Relaxed structures from a DFT study of these cases:
- interstitial He in ZrN (Fm-3m)
- a neutral N vacancy in ZrN (Fm-3m)
- He trapped at a vacancy of N in ZrN (Fm-3m)
- a neutral Zr vacancy in ZrN (Fm-3m)
- He trapped at a vacancy of Zr in ZrN (Fm-3m)
- He migration by the interstitial mechanism in ZrN (Fm-3m)

They can include metastable forms, forms that only their symmetry keeps from distorting, and reference structures, such as a clean host or a free molecule. Many lattices were held, and may come from another functional. Learned potentials proposed many of the starting structures, and made any amorphous part.

A supercell (1 He, 64 N and 64 Zr atoms), relaxed in r2SCAN:
129
Lattice="0 9.1772 9.1772 9.1772 0 9.1772 9.1772 9.1772 0" pbc="T T T"
N 2.251 2.251 2.251
N 4.629 4.629 2.253
N 6.882 6.883 2.294
Zr 9.177 6.883 2.295
Zr 6.882 9.177 2.296
N 9.177 9.177 2.296
He 3.44 3.44 3.44
N 4.629 2.253 4.63
N 2.253 4.629 4.63
N 6.891 4.583 4.583
Zr 9.169 4.584 4.584
N 4.582 6.891 4.583
Zr 6.888 6.888 4.595
N 9.182 6.879 4.588
Zr 11.474 6.889 4.587
N 6.879 9.182 4.588
Zr 9.172 9.172 4.595
N 11.476 9.168 4.585
Zr 6.888 11.474 4.587
N 9.167 11.476 4.585
Zr 4.654 4.654 4.655
Zr 11.407 11.407 4.652
N 6.882 2.294 6.883
Zr 9.177 2.295 6.883
N 4.583 4.583 6.892
Zr 6.888 4.595 6.888
N 9.182 4.588 6.88
Zr 11.474 4.587 6.889
N 2.293 6.883 6.883
Zr 4.595 6.888 6.888
N 6.889 6.889 6.89
Zr 9.177 6.882 6.883
N 11.471 6.88 6.88
Zr 2.295 9.177 6.883
N 4.587 9.182 6.88
Zr 6.882 9.177 6.883
N 9.172 9.172 6.888
Zr 11.465 9.173 6.885
N 13.765 9.176 6.885
Zr 4.587 11.474 6.889
N 6.879 11.472 6.88
Zr 9.173 11.465 6.885
N 11.476 11.476 6.894
Zr 13.773 11.464 6.893
N 9.176 13.766 6.885
Zr 11.463 13.773 6.893
Zr 6.882 2.295 9.177
N 9.177 2.296 9.177
N 6.879 4.588 9.182
Zr 9.172 4.594 9.173
N 11.476 4.585 9.168
Zr 2.295 6.882 9.177
N 4.588 6.879 9.182
Zr 6.882 6.882 9.177
N 9.171 6.888 9.172
Zr 11.465 6.885 9.173
N 13.765 6.884 9.176
N 2.296 9.177 9.177
Zr 4.594 9.173 9.173
N 6.888 9.172 9.172
Zr 9.178 9.178 9.178
N 11.472 9.178 9.178
Zr 13.768 9.18 9.18
N 16.055 9.179 9.179
N 4.584 11.476 9.168
Zr 6.885 11.465 9.173
N 9.178 11.472 9.178
Zr 11.474 11.474 9.172
N 13.768 11.471 9.185
N 6.884 13.766 9.176
Zr 9.18 13.768 9.18
N 11.471 13.768 9.185
Zr 13.761 13.761 9.17
N 9.179 16.055 9.179
Zr 11.408 4.652 11.408
Zr 4.651 11.408 11.408
Zr 6.889 4.587 11.474
N 9.168 4.585 11.476
Zr 4.587 6.889 11.474
N 6.879 6.88 11.472
Zr 9.172 6.885 11.465
N 11.476 6.894 11.476
Zr 13.773 6.893 11.464
N 4.585 9.168 11.476
Zr 6.885 9.173 11.465
N 9.178 9.178 11.473
Zr 11.474 9.172 11.474
N 13.768 9.184 11.471
N 6.894 11.476 11.477
Zr 9.172 11.474 11.474
N 11.47 11.471 11.471
Zr 13.766 11.47 11.47
N 16.051 11.47 11.47
Zr 18.345 11.465 11.465
Zr 6.893 13.773 11.464
N 9.185 13.768 11.471
Zr 11.47 13.766 11.47
N 13.767 13.768 11.47
N 11.47 16.051 11.47
Zr 11.465 18.345 11.465
N 9.176 6.884 13.766
Zr 11.463 6.893 13.773
N 6.884 9.176 13.766
Zr 9.18 9.18 13.768
N 11.471 9.184 13.768
Zr 13.761 9.169 13.761
Zr 6.892 11.464 13.773
N 9.184 11.471 13.768
Zr 11.469 11.47 13.766
N 13.767 11.469 13.768
N 11.469 13.767 13.768
Zr 13.769 13.769 13.77
N 16.055 13.765 13.766
Zr 18.343 13.772 13.772
N 13.765 16.055 13.766
Zr 16.057 16.058 13.765
Zr 13.772 18.343 13.772
N 9.179 9.179 16.056
N 11.47 11.47 16.051
N 13.765 13.766 16.055
Zr 16.057 13.764 16.058
Zr 13.764 16.058 16.058
N 16.06 16.06 16.061
Zr 18.351 16.065 16.065
Zr 16.064 18.351 16.065
Zr 11.465 11.465 18.345
Zr 13.772 13.772 18.344
Zr 18.348 18.348 18.348
Zr 16.064 16.065 18.352

A supercell (1 He, 63 N and 64 Zr atoms), relaxed in r2SCAN:
128
Lattice="0 9.1772 9.1772 9.1772 0 9.1772 9.1772 9.1772 0" pbc="T T T"
Zr 0.008 0.004 0.008
Zr 4.585 4.583 0.006
N 4.605 4.617 2.295
Zr 6.879 4.595 2.291
Zr 4.582 6.873 2.292
N 6.879 6.886 2.294
Zr 9.17 6.885 2.297
Zr 6.892 9.183 2.3
N 9.151 9.161 2.295
He 2.99 1.598 2.99
N 4.588 2.279 4.589
Zr 6.884 2.294 4.598
Zr 0.006 4.583 4.586
N 2.295 4.617 4.605
Zr 4.581 4.57 4.582
N 6.884 4.588 4.588
Zr 2.292 6.873 4.582
N 4.589 6.885 4.59
Zr 6.886 6.882 4.593
N 9.173 6.881 4.589
Zr 11.465 6.879 4.597
N 6.882 9.174 4.588
Zr 9.192 9.179 4.585
N 11.484 9.18 4.589
Zr 6.888 11.469 4.584
N 9.15 11.469 4.604
Zr 11.438 11.51 4.713
Zr 4.598 2.294 6.884
N 6.885 2.292 6.886
Zr 9.178 2.296 6.892
Zr 2.291 4.595 6.879
N 4.587 4.587 6.884
Zr 6.885 4.594 6.885
N 9.178 4.587 6.885
Zr 11.471 4.584 6.887
N 2.294 6.886 6.879
Zr 4.593 6.883 6.886
N 6.883 6.883 6.884
Zr 9.175 6.88 6.882
N 11.473 6.879 6.886
Zr 13.768 6.883 6.886
Zr 2.3 9.183 6.893
N 4.588 9.174 6.883
Zr 6.88 9.172 6.88
N 9.176 9.177 6.883
Zr 11.469 9.168 6.886
N 13.765 9.18 6.889
Zr 4.584 11.469 6.888
N 6.881 11.47 6.881
Zr 9.171 11.473 6.882
N 11.46 11.479 6.91
N 9.173 13.771 6.886
Zr 6.891 2.296 9.178
N 9.171 2.287 9.172
N 6.885 4.587 9.178
Zr 9.186 4.575 9.186
N 11.474 4.594 9.169
Zr 2.296 6.884 9.171
N 4.589 6.881 9.174
Zr 6.882 6.88 9.175
N 9.178 6.876 9.178
Zr 11.473 6.878 9.18
N 13.767 6.884 9.179
N 2.295 9.161 9.151
Zr 4.585 9.18 9.192
N 6.883 9.177 9.176
Zr 9.182 9.179 9.182
N 11.472 9.167 9.177
Zr 13.758 9.182 9.173
N 16.057 9.178 9.181
N 4.604 11.469 9.15
Zr 6.881 11.473 9.172
N 9.174 11.476 9.175
Zr 11.471 11.466 9.182
N 13.773 11.474 9.179
N 6.886 13.771 9.173
Zr 9.176 13.764 9.176
N 11.471 13.765 9.173
Zr 13.766 13.765 9.18
N 9.174 16.055 9.174
Zr 4.712 11.511 11.438
Zr 11.432 18.222 11.432
Zr 6.887 4.585 11.472
N 9.169 4.595 11.474
Zr 11.477 4.62 11.477
Zr 4.597 6.879 11.466
N 6.886 6.879 11.473
Zr 9.18 6.878 11.473
N 11.469 6.897 11.47
N 4.59 9.18 11.484
Zr 6.886 9.168 11.469
N 9.177 9.168 11.472
Zr 11.471 9.191 11.47
N 13.774 9.167 11.467
N 6.909 11.48 11.461
Zr 9.182 11.465 11.471
N 11.467 11.476 11.467
Zr 13.752 11.469 11.474
N 16.043 11.473 11.47
Zr 18.318 11.465 11.474
N 9.173 13.766 11.471
Zr 11.475 13.761 11.475
N 13.771 13.763 11.467
N 11.464 16.028 11.464
Zr 6.885 6.884 13.768
N 9.179 6.884 13.768
N 6.888 9.18 13.765
Zr 9.173 9.182 13.758
N 11.467 9.168 13.775
Zr 13.76 9.185 13.761
N 9.179 11.474 13.773
Zr 11.473 11.47 13.751
N 13.773 11.471 13.773
Zr 9.179 13.765 13.766
N 11.466 13.764 13.771
Zr 13.76 13.765 13.76
N 16.062 13.764 13.765
N 13.762 16.054 13.762
Zr 13.783 18.336 13.783
N 11.47 11.473 16.043
N 9.181 9.178 16.058
N 13.764 13.764 16.062
Zr 16.058 13.769 16.058
N 16.06 16.058 16.06
Zr 18.349 16.06 16.058
Zr 16.06 18.348 16.06
Zr 11.474 11.464 18.318
Zr 16.058 16.06 18.349

A supercell (1 He, 64 N and 63 Zr atoms), relaxed in r2SCAN:
128
Lattice="0 9.1772 9.1772 9.1772 0 9.1772 9.1772 9.1772 0" pbc="T T T"
He -0.001 0 0
Zr 2.246 2.246 0
Zr 4.588 4.588 0
Zr 6.929 6.93 0
Zr 2.246 0 2.248
Zr -0.001 2.246 2.247
Zr 9.176 6.93 2.247
Zr 6.929 9.177 2.247
N 2.29 2.29 2.29
N 4.588 4.589 2.29
N 6.884 6.885 2.289
N 9.178 9.178 2.399
Zr 4.587 -0.001 4.588
N 4.588 2.29 4.589
Zr -0.001 4.588 4.588
N 2.289 4.589 4.589
Zr 4.587 4.588 4.588
N 6.886 4.588 4.589
Zr 9.176 4.588 4.588
N 4.588 6.887 4.589
Zr 6.888 6.889 4.585
N 9.176 6.887 4.573
Zr 11.463 6.888 4.587
Zr 4.587 9.177 4.588
N 6.887 9.177 4.574
Zr 9.178 9.179 4.646
N 11.467 9.177 4.572
Zr 6.887 11.463 4.587
N 9.176 11.468 4.571
Zr 11.464 11.465 4.585
Zr 6.929 -0.001 6.93
Zr 9.176 2.247 6.93
N 6.885 2.289 6.886
N 4.588 4.588 6.887
Zr 6.888 4.585 6.889
N 9.176 4.573 6.888
Zr 11.463 4.588 6.888
Zr -0.001 6.929 6.93
N 2.289 6.886 6.886
Zr 4.585 6.889 6.889
N 6.881 6.881 6.881
Zr 9.177 6.88 6.88
N 11.474 6.881 6.881
Zr 13.767 6.889 6.889
Zr 2.246 9.176 6.929
N 4.572 9.176 6.888
Zr 6.879 9.178 6.88
N 9.175 9.176 6.909
Zr 11.473 9.177 6.88
N 13.782 9.177 6.886
Zr 4.586 11.464 6.888
N 6.88 11.474 6.881
Zr 9.176 11.473 6.88
N 11.472 11.473 6.879
Zr 13.766 11.466 6.89
Zr 6.888 13.768 6.889
N 9.176 13.782 6.886
Zr 11.465 13.767 6.89
Zr 6.93 2.246 9.177
N 9.178 2.4 9.178
Zr 4.588 4.588 9.177
N 6.887 4.573 9.177
Zr 9.178 4.647 9.179
N 11.467 4.571 9.177
Zr 2.245 6.931 9.177
N 4.572 6.887 9.177
Zr 6.879 6.88 9.178
N 9.175 6.909 9.176
Zr 11.473 6.88 9.177
N 13.782 6.886 9.177
N 2.399 9.178 9.179
Zr 4.645 9.178 9.179
N 6.908 9.176 9.176
Zr 9.176 9.177 9.177
N 11.443 9.178 9.178
Zr 13.706 9.175 9.175
N 15.953 9.175 9.175
N 9.177 11.444 9.178
N 4.57 11.468 9.177
Zr 6.879 11.473 9.177
Zr 11.473 11.473 9.176
N 13.78 11.466 9.177
Zr 9.174 13.707 9.175
N 6.886 13.782 9.177
N 11.466 13.781 9.177
N 9.175 15.954 9.176
N 9.177 9.178 11.445
Zr 6.887 4.587 11.464
N 9.176 4.571 11.468
Zr 11.465 4.585 11.465
Zr 4.586 6.888 11.464
N 6.88 6.881 11.474
Zr 9.176 6.88 11.474
N 11.472 6.879 11.473
Zr 13.765 6.89 11.466
N 4.57 9.177 11.468
Zr 6.879 9.177 11.474
Zr 11.473 9.175 11.474
N 13.78 9.177 11.466
Zr 4.585 11.465 11.465
N 6.879 11.473 11.473
Zr 9.175 11.473 11.474
N 11.472 11.472 11.472
Zr 13.768 11.464 11.465
N 16.064 11.468 11.468
Zr 6.889 13.766 11.466
N 9.177 13.78 11.466
Zr 11.464 13.768 11.465
N 13.764 13.765 11.467
N 11.467 16.064 11.468
Zr 9.174 9.175 13.708
Zr 6.888 6.888 13.768
N 9.176 6.886 13.782
Zr 11.465 6.89 13.767
N 6.885 9.177 13.783
N 11.465 9.177 13.781
Zr 6.889 11.466 13.767
N 9.176 11.466 13.781
Zr 11.464 11.464 13.769
N 13.765 11.467 13.765
N 11.466 13.765 13.765
Zr 13.765 13.766 13.766
N 16.063 13.764 13.765
N 13.764 16.063 13.765
N 9.175 9.174 15.955
N 11.467 11.469 16.064
N 13.764 13.765 16.064
N 16.062 16.063 16.064
